{"formula": "interstitial H in the near-interface region of a pseudomorphic Al0.25Ga0.75As/GaAs(001) heterostructure", "case": "5.7 Å into the GaAs from interface 1, bonded to 1 As + 1 Ga at charge +1, bonded to 1 Ga at charge -1", "xc": "TASK", "remark": "one site in one model; its depth differs with its charge; the same calculation in HSE06 missed its lab check", "effective correlation energy U (charge 0) [eV]": -0.88}
{"formula": "Zn on Hf's site near the interface of amorphous HfO2 on amorphous InGaZnO4", "case": "1.3 Å into the amorphous HfO2 from interface 2, at a site bonded to 6 O", "xc": "hybrid DFT (HSE06)", "remark": "one site in one model", "net spin moment (charge state -2) [μB]": 0.00, "length of the Zn atom's shortest bond, to O (charge state -2) [Å]": 1.981, "intrinsic atomic orbital (IAO) charge of the Zn atom (charge state -2) [e]": 1.52}
{"formula": "Si(100)-(2×1):H (one H per dimer atom)", "case": "reaction Si-H* + Al(iBu)3 → Si-Al(iBu)2* + isobutane (ligand exchange on a hydrogen-ended surface), 1.18 nm² cell", "xc": "r2SCAN+rVV10", "remark": "its k-points omit Γ, so the gap may be too wide", "highest occupied level of the slab (before the step, relative to vacuum) [eV]": -5.25, "lowest unoccupied level of the slab (before the step, relative to vacuum) [eV]": -3.56, "highest occupied level of the slab (after the step, with any gaseous product gone, relative to vacuum) [eV]": -4.93, "lowest unoccupied level of the slab (after the step, with any gaseous product gone, relative to vacuum) [eV]": -3.23}
{"formula": "one excess Cr atom in hydrogenated a-SiCN at 39 at.% H", "case": "Fermi level at mid-gap", "xc": "DFT (r2SCAN)", "remark": "not checked against measurements; the glass is a bond-switching model; no lower charge was tried", "most stable charge state [e]": 0.00}
{"formula": "HCl adsorbed at 15.3 Si nm⁻² precoverage on the Ni-terminated δ-Ni2Si(100) surface (axes b<a<c)", "case": "1.05 nm² cell", "xc": "rev-vdW-DF2", "Cl-H bond length within the adsorbate [Å]": 1.34}
{"formula": "the gas-phase protolysis Ru(MeCp)2 + HCOOH → Ru(HCOO)(MeCp) + MeCpH", "case": "MeCpH: 1-methylcyclopentadiene", "xc": "transition-state theory with Eckart tunneling on ωB97M-V//ωB97X-D3(BJ)", "remark": "this method missed its lab check on rates", "log10 of the rate constant in cm³ molecule⁻¹ s⁻¹ (100 °C, high-pressure limit)": -39.2, "log10 of the rate constant in cm³ molecule⁻¹ s⁻¹ (200 °C, high-pressure limit)": -33.9, "log10 of the rate constant in cm³ molecule⁻¹ s⁻¹ (300 °C, high-pressure limit)": -30.3, "log10 of the rate constant in cm³ molecule⁻¹ s⁻¹ (400 °C, high-pressure limit)": -27.9}
{"formula": "MFM capacitor at V = 0 (film: Pca21 Hf0.5Zr0.5O2 (001), both electrodes: Ni (111))", "case": "8 cation planes thick, ordered alloy, fcc Ni strained to fit the film, abrupt single-domain model, polarization counted from cubic fluorite, planes counted from the interface that the polarization points away from", "xc": "r2SCAN+rVV10", "remark": "not checked against measurements", "density of states at the Fermi level in cation plane 7 [per eV per cation]": 0.0039, "density of states at the Fermi level in cation plane 8 [per eV per cation]": 0.067}
{"formula": "a single Ta adatom on Al(110)", "xc": "DFT (PBEsol)", "remark": "the same calculation in r2SCAN+rVV10 missed its lab check on barriers; the adatom is metastable, as it's lower once it enters or rearranges the surface; it may sink or react before it hops", "hopping diffusion barrier in the easiest direction [eV]": 2.479}
{"formula": "cubic AsB", "case": "pair made of an As antisite on the B site and an As antisite on the B site, in its lowest form at each charge", "xc": "hybrid DFT (HSE06)", "remark": "it may have changed its form; not checked against measurements", "change in formation energy at -2% biaxial strain in the (001) plane in the most favourable orientation (charge 0) [meV]": 632, "change in formation energy at +2% biaxial strain in the (001) plane in the most favourable orientation (charge 0) [meV]": -1110}
{"formula": "single oxygen vacancy flanked by 2 N that substitute for 2 O, near the interface of amorphous HfO2 on amorphous In2O3", "case": "2.0 Å into the amorphous HfO2 from interface 1", "xc": "hybrid DFT (HSE06)", "remark": "one site in one model; one charge is only metastable; the defect moves or rebonds away from this site; a nearby site is lower; a lower state of another sort isn't counted; includes a wider rearrangement of the stack; an unsure charge correction; this method missed its lab check", "transition level above valence band of amorphous In2O3 (+6/+5) [eV]": 2.49}
{"formula": "Zn2SnO4 (P4122) with a 1.56% F fraction on the O sublattice (7.7×10²⁰ cm⁻³)", "case": "periodic array of neutral dopants, site beside 3 Zn and 1 Sn, at the undoped r2SCAN lattice, site symmetry 1, no spin-orbit coupling", "xc": "DFT (r2SCAN)", "remark": "not checked against measurements; another form is close in energy, and other methods may prefer it", "Fermi level above the conduction band edge (undoped host with as many electrons in jellium) [eV]": 0.969}
{"formula": "Ta", "sg": "Im-3m", "case": "one helium atom captured by a single vacancy, He next to 14 Ta", "xc": "DFT (r2SCAN)", "Bader charge of He [e]": -0.13, "Bader volume of He [Å³]": 5.9}